Simulation summary

compound	symmetry	functional	calculated band gap [eV]
Li₁₂AgTi₅Si₆O₂₉	P4mm	HSE06 hybrid DFT	2.18